Calculated properties

Task: estimate the harmonic transition-state theory on RPBE//rev-vdW-DF2 result for Al(N(CH₃)₂)I2_ads → AlI₂_ads + N(CH₃)₂_ads on Al-terminated D023-ZrAl₃(110).
Answer: log10 of the forward rate constant in s⁻¹ at 200 °C 8.0, log10 of the forward rate constant in s⁻¹ at 300 °C 8.9, log10 of the forward rate constant in s⁻¹ at 400 °C 9.6, log10 of the reverse rate constant in s⁻¹ at 300 °C, per site at unit coverages 5.6 and log10 of the probability of reaction per surface impingement from the gas at 300 °C 0.0

Q: What does r²SCAN give for an O vacancy holding one H in amorphous In-W-Zn oxide (In:W:Zn = 3:1:2) (charge 0, with H bonded to Zn at 1.70 Å, In at 1.89 Å, and 2.64 Å from the nearest O) (remark: a learned potential made the glass)?
A: The net charge on H by Bader partitioning is -0.45 e.

Task: estimate the r2SCAN+rVV10 result for trisilylamine adsorbed on fluorinated rutile TiO2(110), with 5.2 terminal F and 5.2 bridging F per nm² (molecular adsorption, coverage 0.87 nm⁻²) (remark: the gap nearly closes, so it's sensitive to the cell and method; the surface is metastable, as it has a lower form; at best metastable, as a reacted form is lower in r2SCAN+rVV10).
Answer: shortest nonbonded Si···F distance between adsorbate Si and surface F 3.08 angstrom

Task: estimate the rev-vdW-DF2 on r2SCAN+rVV10 geometries result for the reaction As-As + HCl → As-Cl + H-As of one molecule with one As-As bond in As₂Se₃ (amorphous) (one 2.55 Å As–As bond picked for a low transition state, attacked As bonded to 2 Se and 1 As, leaving As bonded to 1 Se and 2 As at 85° and 101° to the bond) (remark: not checked against measurements; a learned potential made the glass).
Answer: pre-reactive complex energy relative to the separated reactants (free molecule and empty glass) -0.49 eV